Formula, Symmetry, Case, Theory, Remark, Lowest plasmon energy ħω_p (highest-conductivity or averaged polarization) [eV]
LiAuSn intermetallic, F-43m, -, "r²SCAN, for the best-conducting or the mean polarisation", -, 3.30
calcium platinum antimonide (Ca2Pt2Sb), C2/c, -, "r²SCAN, for the best-conducting or the mean polarisation", above a zero of ε1 at 3.10 eV that is too damped to count, 12.91
titanium tantalum boride (TiTa3B4), Pmm2, -, "r²SCAN+rVV10, for the best-conducting or the mean polarisation", -, 23.08
Li2CaMg2Cd5 intermetallic, P4/mmm, "wavelength: 300, thickness: 10", "PBEsol, for the best-conducting or the mean polarisation", -, 8.46
Hf3Rh4 intermetallic, R-3, -, "r²SCAN, for the best-conducting or the mean polarisation", above a zero of ε1 at 1.22 eV that is too damped to count, 11.75
NaLiIn5 intermetallic, P4/mmm, -, "r²SCAN, for the best-conducting or the mean polarisation", -, 11.22
barium magnesium germanide (BaMg2Ge2), I4/mmm, -, "r²SCAN, for the best-conducting or the mean polarisation", above a zero of ε1 at 0.43 eV that is too damped to count, 12.05
Zr3Se4, Cmmm, "wavelength: 633, thickness: 10", "PBEsol, for the best-conducting or the mean polarisation", -, 19.05
Ba4Sb4I3, I4/mmm, -, "r²SCAN, for the best-conducting or the mean polarisation", -, 11.80
MgPd2Tl, Fm-3m, -, "r²SCAN, for the best-conducting or the mean polarisation", -, 10.62
Ir6GeP2, P-3m1, -, "r²SCAN, for the best-conducting or the mean polarisation", -, 22.94
Pd3Al intermetallic, Cmcm, "wavelength: 532, thickness: 10", "PBEsol, for the best-conducting or the mean polarisation", -, 15.92
rhodium palladium silicide (RhPdSi), P-62m, "wavelength: 633, thickness: 10", "PBEsol, for the best-conducting or the mean polarisation", -, 17.53
NaBa2O, Cmme, "wavelength: 633, thickness: 10", "r²SCAN+rVV10, for the best-conducting or the mean polarisation", -, 3.09
Li4Cu3AlP4, P-43m, -, "r²SCAN, for the best-conducting or the mean polarisation", -, 1.85
sodium barium magnesium phosphide (Na2BaMgP), P4/nmm, -, "r²SCAN+rVV10, for the best-conducting or the mean polarisation", -, 9.61